Computed values

We ran PBEsol on CdTiO2Se [P4/mmm] (on the lattice of CdTiO2S) and found that its mean nearest-neighbor separation is 2.172 Å and its average Se-site bond length (6 nearest neighbors) is 2.625 Å.
When Sc2Ag5Al [R-3m, rhombohedral] (uniaxial strain ∥ [11-20]: -3%) is calculated with PBE, the cell volume per atom is 18.3 Å³ per atom.
We ran PBE+D3(BJ) on ordered In0.5Ga0.5Te [R3m, rhombohedral] and found that its K_0 is 25 GPa.
When ZrMoN2 [P-3m1, trigonal] is calculated with r2SCAN (remark: doubtful: it includes the strain energy of another functional's geometry), the E_form is -0.97 eV per atom.
We ran r2SCAN on Mg5ZnS6 [P4/mmm, tetragonal] and found that its theoretical min. direct gap is 2.348 eV.
When In4AsN3 [P-43m, cubic] is calculated with RPBE, the cell volume per atom is 20.0 Å³ per atom.
We ran CHGNet 0.3.0+D3(BJ) (machine-learned potential) on InSb (cell parameters taken from GaSb) and found that its elastic constant C11 is 2.35 GPa, its elastic constant C12 is 34.22 GPa and its elastic constant C44 is -30.20 GPa.
When ordered SnS0.25Se0.75 [Pmm2, orthorhombic] is calculated with optB88-vdW, the cell volume per atom is 27.4 Å³ per atom.
We ran r2SCAN+SOC on Pb3SnTi2O9 [Cm, monoclinic] (uniaxial strain ∥ [010]: +0.5%) and found that its directionally averaged hole effective mass (harmonic mean) is 0.681 m0, its E_strained − E_unstrained is 0.226 meV atom⁻¹ and its uniaxial stress (tension positive) is 1.052 GPa.
We ran PET-OMat-S (machine-learned potential) on YInAlN3 [Amm2, orthorhombic] (remark: without LO-TO splitting) and found that its highest optical phonon frequency at Γ is 634 1/cm.
When L11 NiCu [R-3m, rhombohedral] ((0001) in-plane biaxial strain of -3.6%) is calculated with LDA, the DOS near E_F (about ±0.2 eV) is 0.748 states/eV per atom and the average Fermi velocity is 3.989 10⁵ m/s.
We ran PBEsol on ordered Ga0.5Al0.5P [Cm, monoclinic] ((001) in-plane biaxial strain of -0.8%) and found that its E_strained − E_unstrained is 1.356 meV atom⁻¹ and its half-trace of the in-plane stress tensor (compression negative) is -1.267 GPa.
We ran PET-OMat-S (machine-learned potential) on HfNb4C2N3 [R3m] (+1.6% biaxial strain in the (0001) plane, other dimensions held) and found that its E_strained − E_unstrained is 10.40 meV atom⁻¹ and its half-trace of the in-plane stress tensor (compression negative) is 8.874 GPa.
When ordered Sn0.5Si0.5Se2 [C2, monoclinic] is calculated with PBEsol, the cell volume per atom is 30.6 Å³ per atom.
We ran GFN1-xTB (tight binding) on ordered InP0.375As0.625 [Pm, monoclinic] (Pm-type order, 46% pairs of dissimilar atoms) and found that its K_0 is 58 GPa.
When ordered Cs0.5Li0.5I [P-3m1, trigonal] is calculated with HSE06@PBE, the theoretical min. direct gap is 4.377 eV.
When SbGa2PAs2 [Cm] is calculated with PET-OMAD-S (machine-learned potential), the cell volume per atom is 23.7 Å³ per atom.
We ran rSCAN on ordered ZnTe0.75S0.25 [P-43m, cubic] and found that its directionally averaged hole effective mass (harmonic mean) is 0.253 m0.
When wurtzite ZnSe [P63mc] is calculated with LDA, the theoretical min. direct gap is 1.414 eV. In the lab, it shows a band gap of 2.8 eV (wurtzite, 300 K, direct).
We ran PBE0@PBE on CdHgZn2S4 [Cm, monoclinic] ((010) in-plane biaxial strain of -3.6%) and found that its theoretical min. direct gap is 2.632 eV.
We ran r2SCAN on Nb2CN [C2/m, monoclinic] (uniaxial strain ∥ [100]: +3%) and found that its theoretical band gap E_g is 0.00 eV.
When wurtzite AlN [P63mc] (+1% biaxial strain in the (0001) plane) is calculated with GW (G0W0 from LDA), the theoretical band gap E_g is 5.43 eV. When unstrained AlN (2H, P63mc) is measured, the band gap is 6.2 eV (direct).
We ran MACE-MPA-0 (machine-learned potential) on a sheet of HfZrSnS6 (+1.2% biaxial strain in its plane) and found that its E_strained − E_unstrained is 3.034 meV atom⁻¹ and its average in-plane stress (tensile positive) is 0.983 N/m.
We ran PBE on Mo4InSe8 [F-43m] (+3% uniaxial strain along [110], other dimensions held) (remark: doubtful: the cells may differ in a second way, such as a distortion that only some of them made, so their differences needn't come from the stated change) and found that its largest local spin magnetic moment μ_spin is 0.177 Bohr magnetons.